First-principles data

Q: What does r²SCAN give for a tantalum-on-barium substitution (Ta_Ba) in cubic perovskite BaFeO3 (site fraction 1/8)?
A: The D(E) averaged from about 0.4 eV below to about 0.4 eV above E_F is 0.225 states/eV per atom, the spin polarization near the Fermi level is -5.81 % and the maximum site-projected spin moment is 3.660 μB.

Q: What does r²SCAN+rVV10+SOC give for PdCuZn2 (Fm-3m)?
A: The D(E) averaged from about 0.4 eV below to about 0.4 eV above E_F is 0.299 states/eV per atom.